## Ag4ZnIn (C2/m, No. 12)
r2SCAN meta-GGA results
C44: 48.6 GPa
C55: 37.9 GPa
C66: 14.4 GPa
C15: 13.5 GPa
C25: 14.3 GPa
C35: -24.5 GPa